Mn2Ge in P63/mmc, +0.5% biaxial strain in the (0001) plane; SevenNet-0 (machine-learned potential); volume 12.9 Å³/atom
paramontroseite VO2 in Pnma, +2.4% biaxial strain in the (010) plane; PBEsol+DMFT; largest lasting moment of a d shell in the paramagnet 0.721 μB; largest instantaneous moment of a d shell 1.589 μB; mass enhancement of the quasiparticles 2.157